According to r2SCAN meta-GGA, Hf4C2AsSe (P-6m2) ((0001) plane strained biaxially by -0.75%) has a DOS within ~0.2 eV of EF of 0.302 states/eV per atom, an E(ε) − E(0) of 1.937 meV per atom and an average of the two in-plane principal stresses (tension taken as positive) of -2.596 GPa.

According to r2SCAN meta-GGA, Zr4PSe5 (C2/m) (+2.4% biaxial strain in the (001) plane) has a DOS within ~0.2 eV of EF of 0.369 states/eV per atom, an E(ε) − E(0) of 12.95 meV per atom and an average of the two in-plane principal stresses (tension taken as positive) of 3.523 GPa.

According to r2SCAN meta-GGA, PbSiGe2 (Pmm2) ((001) plane strained biaxially by +0.75%) has a DOS within ~0.2 eV of EF of 0.068 states/eV per atom, an E(ε) − E(0) of 0.889 meV per atom and an average of the two in-plane principal stresses (tension taken as positive) of 0.742 GPa.

At the OFR2 level, La2CuSn6 (Amm2) (+3% biaxial strain in the (001) plane) shows a DOS within ~0.2 eV of EF of 0.328 states/eV per atom.